r2SCAN run on Ba₂LuNi₃O₇ in Pmmm, No. 47 finished: max. atomic spin moment ms = 1.500 μ_B